Calculated properties

When a (10-11) thin film of Au3SnBi3 (ca. 14 Å thick, in the ordered crystal's own setting) is calculated with HSE06 hybrid DFT, the work function φ is 4.06 eV. When a (001) thin film of TiPSe (~12 Å thick, indexed on the ordered crystal's axes, outermost Se replaced by Te) is calculated with HSE06 hybrid DFT, the work function φ is 4.89 eV. When the (010) surface of TiAl5 (C2/m) (17.1 Å film) is calculated with HSE06 hybrid DFT, the work function φ is 3.93 eV. We ran HISS on the (010) surface plane of La6CO5 (C2/m) (10.9 Å thick layer) and found that its work function φ is 2.81 eV. We ran r2SCAN meta-GGA on a (001) thin film of MgY2Se3 (ca. 9 Å thick, in the ordered crystal's own setting) and found that its work function φ is 2.13 eV. When the (110) surface of Sc3GaO (Cmcm) (12.7 Å film) is calculated with HSE06 hybrid DFT, the work function φ is 3.09 eV. We ran r2SCAN+SOC on the (101) surface plane of B11 TiAg (10.8 Å thick layer) and found that its work function φ is 4.10 eV. When a (110) thin film of ScAuAg (thickness ≈ 7 Å, Pd substituted for the outermost Ag) is calculated with DFT (PBEsol), the work function φ is 3.96 eV. When the (11-20) surface plane of CoPtNiAl (R3m) (6.7 Å thick layer) is calculated with HSE06 hybrid DFT (remark: doubtful), the work function φ is 4.59 eV. We ran DFT (PBEsol) on the (001) surface of TiCo (Cmcm) (7.9 Å film) and found that its work function φ is 4.40 eV. We ran HISS on a (001) film of Sr3AgIn (about 11 Å thick ({110} on the underlying tetragonal axes), with Sn for the outermost In) and found that its work function φ is 3.04 eV. We ran DFT (PBEsol) on the (110) surface plane of Pd8Sn (I4/mmm) (5.9 Å thick layer) and found that its work function φ is 5.06 eV. When a rhenium substitutional on molybdenum (site 2 of 4) in a sheet of TiMo4S8Se2 (1 out of 8) is calculated with r2SCAN meta-GGA (remark: doubtful), the work function φ is 5.54 eV. When a sheet of ReOF2 is calculated with BLYP, the work function φ is 6.93 eV. We ran r2SCAN meta-GGA on the (110) surface plane of V3AsN (Cmcm) (11.7 Å thick layer) and found that its work function φ is 3.86 eV. We ran r2SCAN+D3(BJ) on a two-dimensional crystal of TiSTe (R-3m) (2 ML) (remark: doubtful) and found that its work function φ is 5.09 eV.